## spinel ZnGa2O4 in Fd-3m
DFT-HSE06 results
calculated largest energy gap near the Fermi level: 4.404 eV
calculated HOMO-LUMO gap: 4.404 eV

## rhombohedral SrCaTi2F12 in R-3m, no. 166
DFT-HSE06 results
E_f: -3.7 eV per atom

## (11-20) rhombohedral MgHg3SeTe3 surface in R3m, no. 160, 4.5 Å film
DFT-r2SCAN results
calculated energy band gap: 1.8 eV

## rhombohedral Cs5AuP2 in R-3m, no. 166
DFT-PBEsol results
remark: doubtful
average high-frequency dielectric constant: 7.969
orientationally averaged refractive index in the long-wavelength limit: 2.823

## orthorhombic copper(II) metasilicate in Pmma, no. 51, Mo_Cu, 1 in 6
r²SCAN+rVV10 results
remark: not the ground state
energy of substitution: 0.9 eV

## orthorhombic Fe2Pd3Pt3 in Fmmm, no. 69
DFT-PBEsol results
remark: not the ground state
average volume per atom: 14 Å³/atom

## monoclinic CaY3Ni8 in Cm, no. 8, Fe_Ni (site 3 of 4), 1 in 24
r²SCAN+rVV10 results
remark: doubtful: it includes the strain energy of another functional's geometry
energy of substitution: 0.7 eV

## monoclinic SnSi5Ge6 in P2, no. 3, neutral Si_i, 24-atom cell
DFT-PBEsol results
remark: doubtful
net spin magnetic moment per cell: 0.059 Bohr magnetons

## PtTeCl2 in P21/m, Bi substituting for Pt, 1 in 8
PBEsol+SOC results
net spin magnetic moment per cell: 0.991 Bohr magnetons
largest on-site spin moment: 0.304 Bohr magnetons
maximum on-site orbital magnetic moment (absolute value): 0.021 Bohr magnetons

## hexagonal ZrSeTe in P63mc, no. 186, free-standing 2D crystal, 3 layers
r²SCAN+D3(BJ) results
cleavage energy Ecl: 0.3 J/m^2

## cubic RbCdF3 in Pm-3m, Ga substituting for Cd, 1 in 7
WC results
calculated largest energy gap near the Fermi level: 2.909 eV
calculated HOMO-LUMO gap: 0.000 eV

## monoclinic MgCd3S3Te in Cm, no. 8, neutral Vac_Cd (site 5 of 6), 32-atom cell, from the pure elements
DFT-PBEsol results
ΔEf: 3.1 eV

## monoclinic InGa2P3 in C2/m, no. 12
DFT-PBEsol results
average volume per atom: 22 Å³/atom

## monoclinic BeV2O6 in C2, no. 5, neutral Va_O (site 1 of 3), 36-atom cell, from the pure elements
DFT-PBEsol results
ΔEf: 3.8 eV

## WCo2Ni in I-4m2, (100) surface, 5.3 Å film
DFT-PBEsol results
net spin moment: 0.4 Bohr magnetons per atom

## monoclinic hafnium triselenide in P21/m, no. 11, free-standing 2D crystal, 1 layer
mBEEF results
electron affinity χ: 4.9 eV